Simulation summary

Ir_1 on Pd(111)
functional: r2SCAN+rVV10
remark: this method missed its lab check on metal adatoms; the slab's magnetism may be an artefact
Ead, free-atom reference (negative for exothermic adsorption): -4.542 eV

amorphous Ga-Zn oxide (Ga:Zn = 5:1), Ga atom (with a share of the trapped electrons; neighbours O at 1.84, 1.90 and 1.96 Å; nearest metal Ga at 2.39 Å; 1.56 Å from the defect) at an O vacancy (charge 0; the missing O was bonded to 3 Ga; nearest metals Ga at 1.5 Å, Ga at 1.6 Å, Ga at 2.8 Å, Ga at 3.1 Å and Ga at 3.7 Å)
functional: r2SCAN ΔSCF
remark: not checked against measurements; a learned potential made the glass
Ga 2p core-level binding energy shift relative to the Ga average in the defect-free film: -0.16 eV